Computed values

formula & symmetry & system & theory & remark & result \\
\hline
lanthanum gallium selenide LaGaSe$_2$ & P2$_1$, monoclinic & external pressure of 4 GPa & r2SCAN meta-GGA & - & calculated E$_g$ (direct) 1.108 eV \\
intermetallic V$_3$Ag$_2$ & I4/mmm, tetragonal & - & DFT (PBEsol) & - & N(E) within ~0.2 eV of E$_F$ 0.772 states/eV per atom; Voigt–Reuss–Hill shear modulus 51.72 GPa; VRH Young's modulus 139.6 GPa; C11 246.3 GPa; C12 110.5 GPa; C13 132.0 GPa \\
O$_3$S$_3$Sc$_4$ & C2, monoclinic & constrained to the Ti$_4$S$_3$O$_3$ lattice & DFT (PBEsol) & without LO-TO splitting & highest Γ-point phonon frequency 729 1/cm \\
rubidium niobium sulfide RbNbS$_3$ & Amm2, orthorhombic & - & RPA@r²SCAN & doubtful: it includes the strain energy of another functional's geometry & heat of formation -1.21 eV/atom \\
CaNi2PdZn2 & P-3m1 & - & MACE-MPA-0 (machine-learned potential) & - & bulk elastic modulus 66 GPa \\
orthorhombic Sb2Se3 & Pnma & +1% uniaxial strain along [001] & rVV10 & - & strain energy E$_s$ 0.298 meV atom⁻¹; applied uniaxial stress (σ > 0 for tension) 0.334 GPa \\
intermetallic Sc$_3$HfZr$_2$Ir$_6$ & C2/m, monoclinic & - & DFT (PBEsol) & - & bulk elastic modulus 198 GPa \\
magnesium zinc telluride MgZnTe$_2$ & P-4m2, tetragonal & superlattice with a 1 + 1 repeat & PET-OMAD-S (machine-learned potential) & - & atomic volume 30.6 Å^3/atom \\
intermetallic HfAuIn & F-43m, cubic & - & DFT (PBEsol) & - & lowest q = 0 optical phonon frequency ν$_{opt}$ (minus sign if imaginary) 138.0 1/cm; double refraction (n$_e$ − n$_o$) 0.000 \\
intermetallic Zr$_3$TiAg$_4$In$_4$ & P-43m, cubic & - & PET-MAD-S 1.6 (machine-learned potential) & - & atomic volume 22.4 Å^3/atom \\
ilmenite-type ZnSnO3 & R-3 & -1.5% biaxial strain in the (0001) plane & DFT (PBEsol) & - & atomic volume 11.2 Å^3/atom \\
Cd3HgSe2Te2 & P3m1 & - & Stillinger-Weber (force field) & - & atomic volume 30.7 Å^3/atom \\
Ni2PtAg3Bi6 & R-3 & - & r2SCAN meta-GGA & without LO-TO splitting & highest Γ-point phonon frequency 159 1/cm \\
As$_3$PSi$_2$Sr$_2$ & C2, monoclinic & - & r2SCAN meta-GGA & doubtful & electron effective mass 0.40 m0 \\
lead tantalum oxide Pb$_2$TaO$_4$ & I4/mmm, tetragonal & external pressure of 2 GPa & r2SCAN meta-GGA & - & lattice parameter along the a axis 3.972 Å; crystallographic density D$_x$ 10.43 g/cm^3; mean nearest-neighbour (NN) spacing 2.131 Å; ⟨d$_{NN}$⟩ (Pb site, 9-fold coordination) 2.834 Å \\
Sr2PdPtAg2Ge4 & C222 & - & MACE-MPA-0 (machine-learned potential) & - & bulk elastic modulus 67 GPa \\